Calculated properties

According to Boltzmann equation in r2SCAN, CeHfSbO6 in P-31c (temperature: 300) (remark: without scattering by spins) has a r2SCAN BTE lattice thermal conductivity at 300 K, averaged over x, y and z of 6.64 W/mK, a κ_lat along the lowest-conductivity axis (T = 300 K, r²SCAN) of 4.90 W/mK and a max/min LTC anisotropy at 300 K (DFT-r2SCAN + BTE) of 1.51.
According to Boltzmann equation in r2SCAN+rVV10, CsRbTlAsTe3 in P2_13 (temperature: 300) has a r2SCAN BTE lattice thermal conductivity at 300 K, averaged over x, y and z of 0.26 W/mK, a κ_lat along the lowest-conductivity axis (T = 300 K, BTE, r²SCAN) of 0.26 W/mK, a max/min LTC anisotropy at 300 K (DFT-r2SCAN + BTE) of 1.00, a mean fractional phonon linewidth ⟨Γ/ω⟩ at T = 300 K from vdW-corrected r²SCAN of 5.6 % and a proportion of κ_lat due to interband phonon tunnelling at 300 K (r2SCAN with vdW interactions) of 47 %.
According to Boltzmann equation in r2SCAN, AgBe2AlO4 in R-3m (temperature: 300) has a r2SCAN BTE lattice thermal conductivity at 300 K, averaged over x, y and z of 66.05 W/mK, a κ_lat along the lowest-conductivity axis (T = 300 K, r²SCAN) of 27.49 W/mK, a ratio of the largest to the smallest principal lattice thermal conductivity at 300 K calculated with r2SCAN of 3.1, a r2SCAN average phonon linewidth-to-frequency ratio at 300 K of 0.5 % and an off-diagonal fraction κ_OD/κ_L at 300 K (BTE, r2SCAN) of 0.49 %.
At the Boltzmann equation in r2SCAN level, SrCaCo2N2 in P-4m2 (temperature: 300) (remark: without scattering by spins) shows a r2SCAN BTE lattice thermal conductivity at 300 K, averaged over x, y and z of 18.03 W/mK, a κ_lat along the lowest-conductivity axis (T = 300 K, r²SCAN) of 5.77 W/mK and a ratio of the largest to the smallest principal lattice thermal conductivity at 300 K calculated with r2SCAN of 4.2.
At the Boltzmann equation in r2SCAN+rVV10 level, CuAu3Ga2Al2Te8 in P-4 (temperature: 300) shows a r2SCAN BTE lattice thermal conductivity at 300 K, averaged over x, y and z of 0.38 W/mK, a κ_lat along the lowest-conductivity axis (T = 300 K, BTE, r²SCAN) of 0.33 W/mK, a max/min LTC anisotropy at 300 K (DFT-r2SCAN + BTE) of 1.22 and an average frequency-normalised phonon linewidth at 300 K (Boltzmann transport, r2SCAN) of 7.21 %.
At the Boltzmann equation in r2SCAN+rVV10 level, KNaAl2Sb8 in Pmn2_1 (temperature: 300) shows a r2SCAN BTE lattice thermal conductivity at 300 K, averaged over x, y and z of 0.89 W/mK, a κ_lat along the lowest-conductivity axis (T = 300 K, BTE, r²SCAN) of 0.42 W/mK, a max/min LTC anisotropy at 300 K (DFT-r2SCAN + BTE) of 4.23, an average frequency-normalised phonon linewidth at 300 K (Boltzmann transport, r2SCAN) of 2.82 % and an off-diagonal fraction κ_OD/κ_L at 300 K (BTE, r2SCAN) of 11.03 %.
Experiment gives MgO (Fm-3m) a thermal conductivity of 38 W/(m K) (polycrystal, 311 K, spectroscopically pure). According to Boltzmann equation in r2SCAN, zinc-blende MgO (temperature: 300) has a r2SCAN BTE lattice thermal conductivity at 300 K, averaged over x, y and z of 126.69 W/mK, a κ_lat along the lowest-conductivity axis (T = 300 K, BTE, r²SCAN) of 126.69 W/mK, a max/min LTC anisotropy at 300 K (DFT-r2SCAN + BTE) of 1.00, an average frequency-normalised phonon linewidth at 300 K (Boltzmann transport, r2SCAN) of 0.40 % and an off-diagonal fraction κ_OD/κ_L at 300 K (BTE, r2SCAN) of 1.00 %.
At the Boltzmann equation in r2SCAN level, CuZnAuSiTe4 in I-4 (temperature: 300) shows a r2SCAN BTE lattice thermal conductivity at 300 K, averaged over x, y and z of 1.04 W/mK, a κ_lat along the lowest-conductivity axis (T = 300 K, BTE, r²SCAN) of 0.84 W/mK, a max/min LTC anisotropy at 300 K (DFT-r2SCAN + BTE) of 1.36, an average frequency-normalised phonon linewidth at 300 K (Boltzmann transport, r2SCAN) of 4.20 % and an off-diagonal fraction κ_OD/κ_L at 300 K (BTE, r2SCAN) of 8.45 %.
According to Boltzmann equation in r2SCAN, Ba3Au2Al2O5 in I2_13 (temperature: 300) has a r2SCAN BTE lattice thermal conductivity at 300 K, averaged over x, y and z of 1.06 W/mK, a κ_lat along the lowest-conductivity axis (T = 300 K, BTE, r²SCAN) of 1.06 W/mK, a max/min LTC anisotropy at 300 K (DFT-r2SCAN + BTE) of 1.00, a r2SCAN average phonon linewidth-to-frequency ratio at 300 K of 2.2 % and an off-diagonal fraction κ_OD/κ_L at 300 K (BTE, r2SCAN) of 24.00 %.
According to Boltzmann equation in r2SCAN+rVV10, ZnSb2 in P2_1/c (temperature: 300) has a r2SCAN BTE lattice thermal conductivity at 300 K, averaged over x, y and z of 6.63 W/mK, a κ_lat along the lowest-conductivity axis (T = 300 K, BTE, r²SCAN) of 5.50 W/mK, a max/min LTC anisotropy at 300 K (DFT-r2SCAN + BTE) of 1.59, an average frequency-normalised phonon linewidth at 300 K (Boltzmann transport, r2SCAN) of 0.99 % and an off-diagonal fraction κ_OD/κ_L at 300 K (BTE, r2SCAN) of 1.70 %.
According to Boltzmann equation in r2SCAN, stannite Cu2CdSiTe4 (temperature: 300) has a r2SCAN BTE lattice thermal conductivity at 300 K, averaged over x, y and z of 4.85 W/mK, a κ_lat along the lowest-conductivity axis (T = 300 K, BTE, r²SCAN) of 4.21 W/mK, a max/min LTC anisotropy at 300 K (DFT-r2SCAN + BTE) of 1.23, an average frequency-normalised phonon linewidth at 300 K (Boltzmann transport, r2SCAN) of 1.54 % and an off-diagonal fraction κ_OD/κ_L at 300 K (BTE, r2SCAN) of 1.94 %.
At the Boltzmann equation in r2SCAN level, ZnGaON in R3m (temperature: 300, grain: 20) shows a r2SCAN BTE lattice thermal conductivity at 300 K, averaged over x, y and z of 59.08 W/mK, a κ_lat along the lowest-conductivity axis (T = 300 K, BTE, r²SCAN) of 55.67 W/mK, a max/min LTC anisotropy at 300 K (DFT-r2SCAN + BTE) of 1.09, an average frequency-normalised phonon linewidth at 300 K (Boltzmann transport, r2SCAN) of 0.77 %, an off-diagonal fraction κ_OD/κ_L at 300 K (BTE, r2SCAN) of 0.38 % and an average lattice thermal conductivity at 300 K for a grain size of 20 nm (r2SCAN) of 11.2 W/mK.
According to Boltzmann equation in r2SCAN, AgGaGeSiP4 in I-4 (temperature: 300, grain: 50) has a r2SCAN BTE lattice thermal conductivity at 300 K, averaged over x, y and z of 18.02 W/mK, a κ_lat along the lowest-conductivity axis (T = 300 K, BTE, r²SCAN) of 16.26 W/mK, a max/min LTC anisotropy at 300 K (DFT-r2SCAN + BTE) of 1.16, an average frequency-normalised phonon linewidth at 300 K (Boltzmann transport, r2SCAN) of 0.78 %, an off-diagonal fraction κ_OD/κ_L at 300 K (BTE, r2SCAN) of 0.40 % and an average lattice thermal conductivity at 300 K for a grain size of 50 nm (r2SCAN) of 4.4 W/mK.
According to Boltzmann equation in r2SCAN+rVV10, Pb7Bi4Te13 in P-1 (temperature: 300) has a r2SCAN BTE lattice thermal conductivity at 300 K, averaged over x, y and z of 0.65 W/mK, a κ_lat along the lowest-conductivity axis (T = 300 K, BTE, r²SCAN) of 0.59 W/mK, a max/min LTC anisotropy at 300 K (DFT-r2SCAN + BTE) of 1.25, an average frequency-normalised phonon linewidth at 300 K (Boltzmann transport, r2SCAN) of 5.05 % and an off-diagonal fraction κ_OD/κ_L at 300 K (BTE, r2SCAN) of 36.67 %.
At the Boltzmann equation in r2SCAN+rVV10 level, BaCdZnSb2 in Pnma (temperature: 300) shows a r2SCAN BTE lattice thermal conductivity at 300 K, averaged over x, y and z of 0.85 W/mK, a κ_lat along the lowest-conductivity axis (T = 300 K, BTE, r²SCAN) of 0.49 W/mK, a max/min LTC anisotropy at 300 K (DFT-r2SCAN + BTE) of 2.71, an average frequency-normalised phonon linewidth at 300 K (Boltzmann transport, r2SCAN) of 3.21 % and an off-diagonal fraction κ_OD/κ_L at 300 K (BTE, r2SCAN) of 16.20 %.
According to Boltzmann equation in r2SCAN, Cu3HgZn2GaSiTe8 in P222 has a r2SCAN BTE lattice thermal conductivity at 300 K, averaged over x, y and z of 2.93 W/mK, a κ_lat along the lowest-conductivity axis (T = 300 K, BTE, r²SCAN) of 2.66 W/mK, a max/min LTC anisotropy at 300 K (DFT-r2SCAN + BTE) of 1.15, an average frequency-normalised phonon linewidth at 300 K (Boltzmann transport, r2SCAN) of 1.61 % and an off-diagonal fraction κ_OD/κ_L at 300 K (BTE, r2SCAN) of 4.02 %.